r2SCAN meta-GGA predicts that CsMgAgTe₂ (I4̄m2, #119) has an a of 4.605 Å, a lattice constant c of 16.02 Å, a theoretical density of 5.088 g/cm^3 and a mean NN distance of 3.087 Å.
r2SCAN meta-GGA gives Ra₂PdO₃ (Immm, #71) an a of 4.001 Å, a b-axis length of 4.155 Å, a lattice constant c of 13.62 Å, a theoretical density of 8.896 g/cm^3, a mean NN distance of 2.303 Å and an avg. distance from Ra to its 7 NNs of 2.848 Å.
r2SCAN meta-GGA predicts that IrPtSn₄ (P4/mmm, #123) (biaxially strained by -1.6% in the (001) plane) has an a of 4.465 Å, a lattice constant c of 6.526 Å, a theoretical density of 11.00 g/cm^3, a mean NN distance of 2.754 Å, a shortest bond length from Ir to its first coordination sphere of 2.748 Å and a largest Ir–ligand distance in the first coordination shell of 2.748 Å.
r2SCAN meta-GGA gives Tl2PtCl6 (Fm-3m) an a of 9.844 Å, a theoretical density of 5.685 g/cm^3, a mean NN distance of 2.586 Å and a mean shortest distance from Cl to any other atom of 2.330 Å. Experimentally, Tl2PtCl6 (Fm-3m) has a = 9.78 Å (K2PtCl6 type (J1_1)) and a density of 5.76 g/cm³ (290 K).
r2SCAN meta-GGA gives InAuSb₂ (Cmmm, #65) an a of 5.979 Å, a b-axis length of 8.309 Å, a lattice constant c of 4.217 Å, a theoretical density of 8.803 g/cm^3 and a mean NN distance of 2.824 Å.
r2SCAN meta-GGA predicts that YTl2BiSeS3 (Pm) has an a of 7.135 Å, a b-axis length of 4.106 Å, a lattice constant c of 7.883 Å, a theoretical density of 6.643 g/cm^3, a mean NN distance of 2.896 Å and a cell angle beta (conventional cell) of 107.3 degrees.
HSE06 hybrid DFT gives Zn₂Cd₄SeTe₅ (P3m1, #156) (biaxially strained by -1.5% in the (0001) plane) an a of 4.423 Å, a lattice constant c of 22.30 Å, a theoretical density of 5.703 g/cm^3, a mean NN distance of 2.688 Å, a shortest bond length from Cd to its first coordination sphere of 2.688 Å and a largest Cd–ligand distance in the first coordination shell of 2.832 Å.
r2SCAN meta-GGA predicts that BaCaNi (P2₁/m, #11) (+2% uniaxial strain parallel to [100]) has an a of 6.249 Å, a b-axis length of 4.166 Å, a lattice constant c of 8.343 Å, a theoretical density of 3.670 g/cm^3, a mean NN distance of 2.811 Å and a shortest bond length from Ni to its first coordination sphere of 2.413 Å.
r2SCAN meta-GGA gives GaAlBSb₃ (Imm2, #44) an a of 4.105 Å, a b-axis length of 4.122 Å, a lattice constant c of 17.92 Å, a theoretical density of 5.179 g/cm^3, a mean NN distance of 2.506 Å and an avg. distance from Sb to its 4 NNs of 2.546 Å.
DFT (PBEsol) gives ordered PbS₀.₄Se₀.₄Te₀.₂ (R3m, #160) an a of 4.305 Å, a lattice constant c of 52.70 Å, a theoretical density of 8.161 g/cm^3 and a mean NN distance of 3.019 Å.
r2SCAN meta-GGA predicts that Cd3Zn3SeTe5 (P3m1) (at 1.5 GPa) has an a of 4.360 Å, a lattice constant c of 21.79 Å, a theoretical density of 5.788 g/cm^3 and a mean NN distance of 2.652 Å.
r2SCAN meta-GGA predicts that zircon-type LuPO₄ (I4₁/amd, #141) has an a of 6.798 Å, a lattice constant c of 5.964 Å, a theoretical density of 6.506 g/cm^3, a mean NN distance of 1.658 Å and an avg. distance from Lu to its 8 NNs of 2.306 Å. When it is measured, a = 6.792, c = 5.954 Å (zircon) and the density is 6.53 g/cm³.
HSE06 hybrid DFT gives CdSnZn2Te4 (I-4) an a of 6.584 Å, a lattice constant c of 12.70 Å, a theoretical density of 5.262 g/cm^3, a mean NN distance of 2.748 Å, a shortest bond length from Sn to its first coordination sphere of 3.082 Å and a largest Sn–ligand distance in the first coordination shell of 3.082 Å.
r2SCAN+D3(BJ) predicts that Hf₂GeS₄Se₂ (Cm, #8) (-1% uniaxial strain parallel to [010]) has an a of 6.408 Å, a b-axis length of 10.71 Å, a lattice constant c of 6.077 Å, a theoretical density of 5.699 g/cm^3, a mean NN distance of 2.404 Å and a shortest bond length from S to its first coordination sphere of 2.271 Å.
HSE06 hybrid DFT predicts that K₂YBiS₄ (P2/m, #10) (+2.25% uniaxial strain parallel to [100]) has an a of 7.258 Å, a b-axis length of 4.055 Å, a lattice constant c of 7.667 Å, a theoretical density of 3.896 g/cm^3, a mean NN distance of 2.894 Å and a shortest bond length from Y to its first coordination sphere of 2.774 Å.
r2SCAN meta-GGA gives Li3MoO3F3 (R3) (-2% biaxial strain in the (0001) plane) an a of 4.940 Å, a lattice constant c of 14.01 Å, a theoretical density of 3.731 g/cm^3, a mean NN distance of 1.862 Å, a shortest bond length from F to its first coordination sphere of 1.920 Å and a largest F–ligand distance in the first coordination shell of 2.128 Å.
r2SCAN meta-GGA gives NbRh (P2/m) (at 6 GPa) an a of 4.825 Å, a b-axis length of 2.815 Å, a lattice constant c of 6.959 Å, a theoretical density of 10.63 g/cm^3, a mean NN distance of 2.720 Å and a shortest bond length from Rh to its first coordination sphere of 2.712 Å.
r2SCAN meta-GGA gives RbTaF6 (Fm-3m) an a of 9.438 Å, a theoretical density of 3.006 g/cm^3 and a mean NN distance of 2.020 Å.
DFT (PBEsol) gives GeBiF₅ (C2/c, #15) (remark: doubtful) an a of 9.287 Å.
r2SCAN+rVV10 predicts that GeSe (R-3m) has an a of 3.758 Å, a lattice constant c of 23.24 Å, a theoretical density of 5.313 g/cm^3, a mean NN distance of 2.547 Å, a shortest bond length from Se to its first coordination sphere of 2.547 Å and a largest Se–ligand distance in the first coordination shell of 2.547 Å. As measured, GeSe (orthorhombic, Pnma) has a density of 5.6 g/cm³ (298 K).
r2SCAN meta-GGA predicts that CaLaPdCu (Amm2, #38) has an a of 4.394 Å, a b-axis length of 4.058 Å, a lattice constant c of 11.01 Å, a theoretical density of 5.906 g/cm^3 and a mean NN distance of 2.887 Å.
r2SCAN meta-GGA predicts that A15 Nb₃Si (Pm3̄n, #223) has an a of 5.098 Å, a theoretical density of 7.689 g/cm^3, a mean NN distance of 2.624 Å and an avg. distance from Nb to its 14 NNs of 2.963 Å. Experiment gives it a = 5.12 Å (A15, metastable, made by explosive compression). Experiment gives Nb3Si (Ni3P type) a density of 7.3 g/cm³.
r2SCAN meta-GGA gives BaLaCuO₄ (I4mm, #107) an a of 3.910 Å, a lattice constant c of 12.84 Å, a theoretical density of 6.834 g/cm^3 and a mean NN distance of 2.160 Å.
r2SCAN+D3(BJ) gives Zr₂PbGeS₆Se₂ (Cm, #8) an a of 14.24 Å, a b-axis length of 3.684 Å, a lattice constant c of 10.82 Å, a theoretical density of 4.755 g/cm^3, a mean NN distance of 2.387 Å and a cell angle beta (conventional cell) of 90.42 degrees.
r2SCAN meta-GGA predicts that PdAgO2 (R-3m) has an a of 3.158 Å, a lattice constant c of 18.69 Å, a theoretical density of 7.598 g/cm^3 and a mean NN distance of 2.091 Å.
r2SCAN meta-GGA gives TiSe (P6̄m2, #187) an a of 3.421 Å, a lattice constant c of 3.384 Å, a theoretical density of 6.141 g/cm^3 and a mean NN distance of 2.601 Å.
r2SCAN meta-GGA gives Ag2TlBiCl6 (R3) (+2% biaxial strain in the (0001) plane) an a of 7.299 Å, a lattice constant c of 18.60 Å, a theoretical density of 4.886 g/cm^3, a mean NN distance of 2.727 Å, a shortest bond length from Cl to its first coordination sphere of 2.660 Å and a largest Cl–ligand distance in the first coordination shell of 3.166 Å.
r2SCAN meta-GGA predicts that Ir₃PtAl₄ (P4/mmm, #123) has an a of 2.921 Å, a lattice constant c of 12.85 Å, a theoretical density of 13.32 g/cm^3 and a mean NN distance of 2.605 Å.
r2SCAN+D3(BJ) gives Zr2TiSSe5 (Cm) (at 2 GPa) an a of 13.39 Å, a b-axis length of 3.655 Å, a lattice constant c of 8.617 Å, a theoretical density of 5.349 g/cm^3, a mean NN distance of 2.563 Å and a shortest bond length from S to its first coordination sphere of 2.422 Å.
r2SCAN meta-GGA gives ordered Al₀.₅Ga₀.₅SbO₄ (P2, #3) (biaxially strained by -1% in the (001) plane) an a of 4.457 Å, a b-axis length of 5.450 Å, a lattice constant c of 5.013 Å, a theoretical density of 6.386 g/cm^3, a mean NN distance of 1.924 Å and a shortest bond length from O to its first coordination sphere of 1.900 Å.
r2SCAN meta-GGA gives MgScS₂ (R3̄m, #166) an a of 3.639 Å, a lattice constant c of 18.51 Å, a theoretical density of 3.131 g/cm^3 and a mean NN distance of 2.594 Å.
r2SCAN meta-GGA predicts that PdAg₃ (Pm3̄m, #221) has an a of 4.049 Å, a theoretical density of 10.76 g/cm^3 and a mean NN distance of 2.863 Å.